With PBE+D3, we obtain for the H(i)⁰ defect in Ga13C2 in R-3m, #166 (in the gallium-rich limit, using a cell of 30 atoms) (remark: doubtful: it includes the strain energy of another functional's geometry) a formation energy of 0.2 eV.